Simulation summary

At the rev-vdW-DF2 level, Si3H8(a) → SiH3SiHSiH3(a) + H(a) on Si-terminated t-MoSi2(112) predosed to a coverage of 6.5 Br atoms/nm² (1.24 nm² surface supercell) (remark: this method missed its lab check on clean surfaces' barriers; the surface itself rearranges; the layer rearranges into a higher form than its reference, and a lower one may exist; the layer has a lower arrangement that the search missed) shows a reverse activation energy relative to the separately adsorbed products of 1.27 eV.
According to harmonic transition-state theory on rev-vdW-DF2, breakup of surface-bound Cl2 into 2 adsorbed Cl on NiSi2(111) terminated by Si (remark: this method missed its lab check on barriers; no saddle, as the path falls straight to the products; a reactant or product has no intact minimum) has a log10 of the reverse rate constant in s⁻¹ at 300 °C, per site at unit coverages of -21.9.